Calculated properties

At the r2SCAN, against HSE06's band edges level, the point defect Ti_Ta in M'-type O4TaY shows a position of the defect's donor level below E_CBM of 4.50 eV, an E_A − E_V of 1.18 eV and a deepest defect transition level, from the nearer of the VBM and CBM of 1.18 eV.